| crystal | symmetry | system | functional | result |
|---|---|---|---|---|
| La2RuAlO6 | P4/mmm | external pressure of 12 GPa | LDA | ΔV/V_0 -4.640 % |
| CuNbO3 | R-3c | -3% strain applied along the [11-20] axis | SevenNet-l3i5 (machine-learned potential) | elastic strain energy 4.185 meV per atom; uniaxial stress (+ tensile, − compressive) -3.854 GPa |